monoclinic Mn₂O₆SbV (P2₁/c) / r2SCAN+U / F_vib including zero-point energy at 50 K: 65 meV per atom / F_vib including zero-point energy at 100 K: 64 meV per atom / F_vib including zero-point energy at 200 K: 55 meV per atom / F_vib including zero-point energy at 298 K: 39 meV per atom / F_vib including zero-point energy at 600 K: -47 meV per atom / F_vib including zero-point energy at 1000 K: -216 meV per atom
cubic Pd₅Se₈ (F4̄3m) / r2SCAN / F_vib including zero-point energy at 50 K: 28 meV per atom / F_vib including zero-point energy at 100 K: 24 meV per atom / F_vib including zero-point energy at 200 K: 4 meV per atom / F_vib including zero-point energy at 298 K: -28 meV per atom / F_vib including zero-point energy at 600 K: -168 meV per atom / F_vib including zero-point energy at 1000 K: -413 meV per atom
triclinic Bi₂FeO₆Ti (P1) / r2SCAN+U / F_vib including zero-point energy at 50 K: 55 meV per atom / F_vib including zero-point energy at 100 K: 52 meV per atom / F_vib including zero-point energy at 200 K: 39 meV per atom / F_vib including zero-point energy at 298 K: 18 meV per atom / F_vib including zero-point energy at 600 K: -85 meV per atom / F_vib including zero-point energy at 1000 K: -278 meV per atom
rhombohedral MnO₈Pt₃ (R3̄m) / r2SCAN+rVV10 / F_vib including zero-point energy at 50 K: 78 meV per atom / F_vib including zero-point energy at 100 K: 77 meV per atom / F_vib including zero-point energy at 200 K: 70 meV per atom / F_vib including zero-point energy at 298 K: 57 meV per atom / F_vib including zero-point energy at 600 K: -16 meV per atom / F_vib including zero-point energy at 1000 K: -167 meV per atom
monoclinic O₆Pt₂Sn (C2/m) / r2SCAN+rVV10 / F_vib including zero-point energy at 50 K: 76 meV per atom / F_vib including zero-point energy at 100 K: 75 meV per atom / F_vib including zero-point energy at 200 K: 67 meV per atom / F_vib including zero-point energy at 298 K: 53 meV per atom / F_vib including zero-point energy at 600 K: -24 meV per atom / F_vib including zero-point energy at 1000 K: -179 meV per atom
triclinic In₂(N₂H₆)F₈·2H₂O (P1̄) / r2SCAN+rVV10 / F_vib including zero-point energy at 50 K: 172 meV per atom / F_vib including zero-point energy at 100 K: 171 meV per atom / F_vib including zero-point energy at 200 K: 163 meV per atom / F_vib including zero-point energy at 298 K: 150 meV per atom / F_vib including zero-point energy at 600 K: 84 meV per atom / F_vib including zero-point energy at 1000 K: -47 meV per atom
cubic InLiO₈Rh₄ (F4̄3m) / r2SCAN / F_vib including zero-point energy at 50 K: 72 meV per atom / F_vib including zero-point energy at 100 K: 71 meV per atom / F_vib including zero-point energy at 200 K: 64 meV per atom / F_vib including zero-point energy at 298 K: 50 meV per atom / F_vib including zero-point energy at 600 K: -26 meV per atom / F_vib including zero-point energy at 1000 K: -182 meV per atom
monoclinic CrF₄Mg (C2/c) / r2SCAN+U / F_vib including zero-point energy at 50 K: 55 meV per atom / F_vib including zero-point energy at 100 K: 53 meV per atom / F_vib including zero-point energy at 200 K: 43 meV per atom / F_vib including zero-point energy at 298 K: 24 meV per atom / F_vib including zero-point energy at 600 K: -72 meV per atom / F_vib including zero-point energy at 1000 K: -256 meV per atom
cubic BiDyNi (F4̄3m) / r2SCAN / F_vib including zero-point energy at 50 K: 22 meV per atom / F_vib including zero-point energy at 100 K: 17 meV per atom / F_vib including zero-point energy at 200 K: -8 meV per atom / F_vib including zero-point energy at 298 K: -44 meV per atom / F_vib including zero-point energy at 600 K: -199 meV per atom / F_vib including zero-point energy at 1000 K: -464 meV per atom
monoclinic BaO₁₀Si₃Y₂ (P2₁/m) / r2SCAN / F_vib including zero-point energy at 50 K: 82 meV per atom / F_vib including zero-point energy at 100 K: 80 meV per atom / F_vib including zero-point energy at 200 K: 72 meV per atom / F_vib including zero-point energy at 298 K: 56 meV per atom / F_vib including zero-point energy at 600 K: -24 meV per atom / F_vib including zero-point energy at 1000 K: -182 meV per atom
rhombohedral NdRbSe₂ (R3̄m) / r2SCAN+rVV10 / F_vib including zero-point energy at 50 K: 19 meV per atom / F_vib including zero-point energy at 100 K: 13 meV per atom / F_vib including zero-point energy at 200 K: -15 meV per atom / F_vib including zero-point energy at 298 K: -54 meV per atom / F_vib including zero-point energy at 600 K: -218 meV per atom / F_vib including zero-point energy at 1000 K: -496 meV per atom
orthorhombic C₆H₄Cl₂N₂NiS (Pmma) / r2SCAN+rVV10 / F_vib including zero-point energy at 50 K: 163 meV per atom / F_vib including zero-point energy at 100 K: 162 meV per atom / F_vib including zero-point energy at 200 K: 155 meV per atom / F_vib including zero-point energy at 298 K: 143 meV per atom / F_vib including zero-point energy at 600 K: 83 meV per atom / F_vib including zero-point energy at 1000 K: -38 meV per atom
Cu2GaAlSe4 (I-4) / r2SCAN / F_vib including zero-point energy at 50 K: 31 meV per atom / F_vib including zero-point energy at 100 K: 27 meV per atom / F_vib including zero-point energy at 200 K: 7 meV per atom / F_vib including zero-point energy at 298 K: -24 meV per atom / F_vib including zero-point energy at 600 K: -162 meV per atom / F_vib including zero-point energy at 1000 K: -403 meV per atom
rhombohedral CaN₂Sn₂ (R3̄m) / r2SCAN+rVV10 / F_vib including zero-point energy at 50 K: 49 meV per atom / F_vib including zero-point energy at 100 K: 46 meV per atom / F_vib including zero-point energy at 200 K: 33 meV per atom / F_vib including zero-point energy at 298 K: 10 meV per atom / F_vib including zero-point energy at 600 K: -98 meV per atom / F_vib including zero-point energy at 1000 K: -298 meV per atom
tetragonal Al₈Cr₄Dy (I4/mmm) / r2SCAN / F_vib including zero-point energy at 50 K: 44 meV per atom / F_vib including zero-point energy at 100 K: 42 meV per atom / F_vib including zero-point energy at 200 K: 30 meV per atom / F_vib including zero-point energy at 298 K: 9 meV per atom / F_vib including zero-point energy at 600 K: -97 meV per atom / F_vib including zero-point energy at 1000 K: -297 meV per atom
LiCa3RuO6 (R-3c) / r2SCAN / F_vib including zero-point energy at 50 K: 60 meV per atom / F_vib including zero-point energy at 100 K: 59 meV per atom / F_vib including zero-point energy at 200 K: 51 meV per atom / F_vib including zero-point energy at 298 K: 34 meV per atom / F_vib including zero-point energy at 600 K: -55 meV per atom / F_vib including zero-point energy at 1000 K: -229 meV per atom
Mn3SiS2F6 (C2) / r2SCAN+U / F_vib including zero-point energy at 50 K: 56 meV per atom / F_vib including zero-point energy at 100 K: 53 meV per atom / F_vib including zero-point energy at 200 K: 41 meV per atom / F_vib including zero-point energy at 298 K: 20 meV per atom / F_vib including zero-point energy at 600 K: -82 meV per atom / F_vib including zero-point energy at 1000 K: -274 meV per atom
orthorhombic F₈LaSr₂ (Immm) / r2SCAN / F_vib including zero-point energy at 50 K: 39 meV per atom / F_vib including zero-point energy at 100 K: 36 meV per atom / F_vib including zero-point energy at 200 K: 21 meV per atom / F_vib including zero-point energy at 298 K: -4 meV per atom / F_vib including zero-point energy at 600 K: -122 meV per atom / F_vib including zero-point energy at 1000 K: -337 meV per atom
AgGeF5 (C2/c) / r2SCAN / F_vib including zero-point energy at 50 K: 53 meV per atom / F_vib including zero-point energy at 100 K: 49 meV per atom / F_vib including zero-point energy at 200 K: 34 meV per atom / F_vib including zero-point energy at 298 K: 11 meV per atom / F_vib including zero-point energy at 600 K: -100 meV per atom / F_vib including zero-point energy at 1000 K: -304 meV per atom
BaMgZnS3 (Cmcm) / r2SCAN / F_vib including zero-point energy at 50 K: 34 meV per atom / F_vib including zero-point energy at 100 K: 30 meV per atom / F_vib including zero-point energy at 200 K: 12 meV per atom / F_vib including zero-point energy at 298 K: -17 meV per atom / F_vib including zero-point energy at 600 K: -147 meV per atom / F_vib including zero-point energy at 1000 K: -378 meV per atom
tetragonal AgInSe₂ / r2SCAN+rVV10 / F_vib including zero-point energy at 50 K: 21 meV per atom / F_vib including zero-point energy at 100 K: 13 meV per atom / F_vib including zero-point energy at 200 K: -17 meV per atom / F_vib including zero-point energy at 298 K: -57 meV per atom / F_vib including zero-point energy at 600 K: -226 meV per atom / F_vib including zero-point energy at 1000 K: -509 meV per atom
Sr5Cr2N6 (C2/c) / r2SCAN / F_vib including zero-point energy at 50 K: 55 meV per atom / F_vib including zero-point energy at 100 K: 52 meV per atom / F_vib including zero-point energy at 200 K: 39 meV per atom / F_vib including zero-point energy at 298 K: 17 meV per atom / F_vib including zero-point energy at 600 K: -87 meV per atom / F_vib including zero-point energy at 1000 K: -282 meV per atom
ScAlWO6 (P-31c) / r2SCAN / F_vib including zero-point energy at 50 K: 77 meV per atom / F_vib including zero-point energy at 100 K: 76 meV per atom / F_vib including zero-point energy at 200 K: 70 meV per atom / F_vib including zero-point energy at 298 K: 57 meV per atom / F_vib including zero-point energy at 600 K: -17 meV per atom / F_vib including zero-point energy at 1000 K: -168 meV per atom
orthorhombic Cs₂F₆Th (Immm) / r2SCAN / F_vib including zero-point energy at 50 K: 34 meV per atom / F_vib including zero-point energy at 100 K: 29 meV per atom / F_vib including zero-point energy at 200 K: 8 meV per atom / F_vib including zero-point energy at 298 K: -23 meV per atom / F_vib including zero-point energy at 600 K: -160 meV per atom / F_vib including zero-point energy at 1000 K: -400 meV per atom